First-principles data

* Al$_2$NY$_6$(111) (No. 225), thickness t = 11.0 Å: r2SCAN work function 3.5 eV
* CsSrCl3 (P4/mbm), (100) surface, 7.8 Å film: HSE06 VBM depth below vacuum 7.7 eV
* Ba2TaS2Se2 (I4/mmm), (100) surface, 11.9 Å film: r2SCAN surface energy γ 0.6 J/m^2
* Sc$_5$SiTe$_5$ (No. 12): PBEsol N(E) within ~0.4 eV of E$_F$ 0.293 states/eV per atom
* B2 AlRu, beryllium incorporated on the aluminum sublattice (BeAl), doped with 12.5% beryllium: rev-vdW-DF2 (remark: doubtful) N(E) within ~0.4 eV of E$_F$ 0.829 states/eV per atom
* post-perovskite MgO$_3$Si, chromium incorporated on the silicon sublattice (CrSi), 1 of 12 replaced: HSE06 substitution energy 2.6 eV
* H$_6$LiNaO$_{12}$Si$_4$ (No. 9): r2SCAN+D3(BJ) (remark: doubtful: it includes the strain energy of another functional's geometry) formation energy from the elements -2.2 eV/atom
* AgSSe$_2$SrY (No. 63): HSE06 formation energy from the elements -1.7 eV/atom